FeInO (P4/mmm) by r²SCAN+rVV10 → absorption of a small sphere in water (400 to 700 nm) 26 μm²/μm³, absorption of a small sphere in water (700 to 1350 nm) 3.1 μm²/μm³